Simulation summary

| crystal | symmetry | system | method | spectral weight on magnetic ions normalised to the total at the poorer edge of the DMFT energy gap, assigned 0 if there is no gap or a broad band sets it [%] |
|---|---|---|---|---|
| CrNb5WO4 | P4/mmm | double counting: following, bands: pbesol, kelvin: 600 | PBEsol+DMFT at 600 K | 0.00 |
| Ti3Al2O | P4132, #213 | - | PBEsol+DMFT at 600 K with a fixed double counting | 0.00 |